r2SCAN run on Ca-Mg-Au compound CaMgAu4 [C2/m] finished: total DOS at the Fermi energy calculated with SOC = 0.33 per eV per atom
r2SCAN run on Ag2SiS3 [P21/c] finished: n(Ag 4d) per atom summed over filled states = 9.9, band center ε_4d − E_VBM of occupied Ag states = -3.11 eV, n(Si 3p) per atom summed over filled states = 2.2, n(S 3p) per atom summed over filled states = 4.7, band center ε_3p − E_VBM of occupied S states = -3.20 eV
r2SCAN+U run on cesium thallium uranium iodide Cs2TlUI8 [P-1] finished: shortest U–I distance = 2.94 Å, shortest Tl–I distance = 3.36 Å, shortest Cs–I distance = 3.75 Å
r2SCAN run on zirconium tantalum germanide Zr2TaGe2 [P4/mbm] finished: DOS at the Fermi level = 0.35 per eV per atom
r2SCAN run on thorium americium oxide ThAm2O6 [P-3m1] finished: ratio of absorption cross-section to particle volume for a small sphere suspended in water at wavelengths of 400 to 700 nm = 4.4 μm²/μm³, ratio of absorption cross-section to particle volume for a small sphere suspended in water at wavelengths of 700 to 1350 nm = 14 μm²/μm³
r2SCAN run on Ti-Ni-In compound TiNi2In5 [I4/mmm] finished: normalized volume derivative of the magnetic moment, (V/M)(dM/dV) = 22.0, K = 93.1 GPa
r2SCAN run on K3Cd2PuO6 [C2/m] finished: shortest Pu–O distance = 2.16 Å, shortest Cd–O distance = 2.35 Å, shortest K–O distance = 2.67 Å
r2SCAN run on titanium silver boride TiAgB [R3m] finished: Ti 3d contribution to N(E_F) in states per eV per Ti atom = 0.94, Ag 4d contribution to N(E_F) in states per eV per Ag atom = 0.069, B 2p contribution to N(E_F) in states per eV per B atom = 0.045